{"formula": "GaNbS2Se2", "sg": "Pm", "xc": "r²SCAN+D3(BJ)", "lattice constant a [Å]": 5.923, "lattice constant b [Å]": 3.530, "lattice constant c [Å]": 6.490}
{"formula": "α-TiCl3", "sg": "R-3", "case": "sheet, 2 layers", "xc": "r²SCAN+rVV10", "electron affinity [eV]": 5.06}
{"formula": "La2O2S", "sg": "C2/m", "case": "v(O)⁰, 30-atom supercell at +1.2% (10-10) epitaxial strain", "xc": "PBE+D3(BJ)", "calculated widest gap near the Fermi level [eV]": 2.316, "calculated gap between filled and empty levels [eV]": 0.407}
{"formula": "TiWC (11-20)", "sg": "P3m1", "case": "4.5 Å thick film", "xc": "DFT (LDA)", "work function [eV]": 3.47}
{"formula": "Hf3ZrN4", "sg": "Pm-3m", "case": "S substituting for N (next to 4 Hf and 2 Zr), 1 in 16", "xc": "SCAN", "remark": "doubtful: it includes the strain energy of another functional's geometry", "substitution energy [eV]": 2.97}
{"formula": "NiGe (11-20)", "sg": "R-3m", "case": "7.0 Å thick film", "xc": "DFT-PBEsol", "work function [eV]": 4.68}
{"formula": "K2Mg2SbAs", "sg": "C2/c", "case": "Se substituting for As, 1 in 4", "xc": "DFT (r2SCAN)", "calculated widest gap near the Fermi level [eV]": 1.611, "calculated gap between filled and empty levels [eV]": 0.000}
{"formula": "TaNbC2", "sg": "P-6m2", "case": "(11-20) surface, 7.3 Å film", "xc": "DFT (LDA)", "work function [eV]": 4.42}